With HSE, we obtain for Tc2ZnSi3 (space group Amm2) a K_HSE06 of 226 GPa, a shear modulus calculated with the HSE06 hybrid functional of 176 GPa and a Young's modulus calculated with HSE06 of 418 GPa.